DFT results

crystal  system  method  result
Ba-substituted polar orthorhombic ZrO2 with Ba on 3.12% of cation sites and 1.56% of the O sites vacant to compensate it  (111) film at -1% biaxial strain, one quasi-random Zr31BaO63 cell  r2SCAN+rVV10  effective number of nearest neighbors of Ba 6.9; average bond length of Ba 2.593 Å; effective number of nearest neighbors of Zr 6.6; average bond length of Zr 2.137 Å; effective number of nearest neighbors of O 3.3; average bond length of O 2.137 Å
Ba-substituted polar orthorhombic Hf0.5Zr0.5O2 with Ba on 3.12% of cation sites and 1.56% of the O sites vacant to compensate it  (001) film at +3% biaxial strain, one quasi-random Zr16Hf15BaO63 cell  r2SCAN+rVV10  effective number of nearest neighbors of Ba 7.1; average bond length of Ba 2.629 Å; effective number of nearest neighbors of Hf 6.2; average bond length of Hf 2.132 Å; effective number of nearest neighbors of Zr 6.3; average bond length of Zr 2.152 Å
Ba-substituted polar orthorhombic HfO2 with Ba on 3.12% of cation sites and 1.56% of the O sites vacant to compensate it  clamped to the polar phase's (001) plane at -3% biaxial strain, in its own lowest orientation, one quasi-random Hf31BaO63 cell  r2SCAN+rVV10  effective number of nearest neighbors of Ba 6.8; average bond length of Ba 2.589 Å; effective number of nearest neighbors of Hf 6.6; average bond length of Hf 2.121 Å; effective number of nearest neighbors of O 3.3; average bond length of O 2.120 Å